Calculated properties

| Formula | Space group | Case | Theory | Ionization energy [eV] |
|---|---|---|---|---|
| CdZnSeTe (11-20) surface | P3m1 | slab thickness = 4.3 Å | DFT-PBEsol | 5.8 |
| Hg<sub>2</sub>AsI (11-20) surface | R3m | slab thickness = 6.8 Å | DFT-PBEsol | 5.5 |